| Formula | Symmetry | System | Functional | Remark | Result |
|---|---|---|---|---|---|
| Ta2Te3 | P21/m | sheet, 1 layer | r2SCAN+D3(BJ) | doubtful | density of states within about 0.2 eV of the Fermi energy 0.230 states/eV per atom |
| (100)-oriented ordered AlP<sub>0.5</sub>As<sub>0.5</sub> surface | No. 29 | 3.4 Å film | sX-LDA | doubtful: it includes the strain energy of another functional's geometry | surface formation energy 0.6 J/m2 |
| intermetallic Ti<sub>3</sub>Ir<sub>2</sub>Sn<sub>3</sub> | No. 189 | - | HSE06 hybrid DFT | - | density of states within about 0.4 eV of the Fermi energy 0.562 states/eV per atom |
| Sr4In3AuN4 | I4mm | - | vdW-DF-C09 | - | density of states within about 0.4 eV of the Fermi energy 0.372 states/eV per atom |
| VSn4S3Se7 | P3m1 | Sb substituting for Sn (site 2 of 4), 1 in 12 | PBEsol+DMFT | - | long-time d-shell moment in the paramagnet (maximum over sites) 1.856 μB; maximum equal-time d-shell moment 2.343 μB |
| NpThO<sub>2</sub>Se<sub>2</sub> | No. 74 | - | TASK | - | net spin moment 0.5 μ_B/atom |
| Hf<sub>2</sub>ZrNbN<sub>4</sub> (hafnium zirconium niobium nitride) | No. 25 | neutral V<sub>Hf</sub> (site 1 of 2), 32-atom cell, from the pure elements | r2SCAN meta-GGA | doubtful | E<sub>f</sub> 2.0 eV |
| intermetallic LaCoIn<sub>5</sub> | No. 123 | Fe<sub>Co</sub>, 1 in 4 | r2SCAN+rVV10 | doubtful: it includes the strain energy of another functional's geometry | ΔE<sub>sub</sub> 0.3 eV |
| intermetallic IrNi<sub>2</sub>Zn<sub>4</sub> | No. 139 | Mn<sub>Ir</sub>, 1 in 4 | BEEF-vdW | - | ΔE<sub>sub</sub> 1.2 eV |
| Cs<sub>3</sub>Cl<sub>2</sub>Br | No. 164 | - | LAK | - | calculated electronic band gap 4.8 eV |
| intermetallic TaW<sub>4</sub> | No. 87 | neutral V<sub>W</sub>, 25-atom cell, Ta-rich | r2SCAN+SOC | doubtful: it includes the strain energy of another functional's geometry | E<sub>f</sub> 4.2 eV |
| GdLa<sub>2</sub>O<sub>3</sub> (gadolinium lanthanum oxide) | - | (10-10)-oriented slab, about 9 Å thick (on the ordered crystal's own axes), with Y for the outermost La | HSEsol | - | net spin moment 1.2 μ_B/atom |
| intermetallic TaWCr<sub>4</sub> | No. 216 | neutral V<sub>Cr</sub>, 24-atom cell | HSE06 hybrid DFT | - | density of states within about 0.4 eV of the Fermi energy 0.645 states/eV per atom |
| Ti4TaRu | C2/m | - | r2SCAN+D3(BJ)+SOC | - | density of states within about 0.4 eV of the Fermi energy 1.071 states/eV per atom |
| stannite Cu2HgSnSe4 | I-42m | Pd substituting for Sn, 1 in 5 | optB88-vdW | doubtful: it includes the strain energy of another functional's geometry | ΔE<sub>sub</sub> 1.6 eV |
| copper germanium sulphide | No. 44 | I<sub>S</sub> (next to 2 Cu and 2 Ge), 1 in 15 | HSE06 hybrid DFT | - | density of states within about 0.4 eV of the Fermi energy 0.090 states/eV per atom |